DFT results

BaBi2Ga2O7 [R32] (on the lattice of BaBi2Al2O7) was studied in HSE, where its mean distance to the nearest neighbour equals 1.935 Å and its mean distance from the Ga site to its 4 nearest neighbours equals 1.828 Å.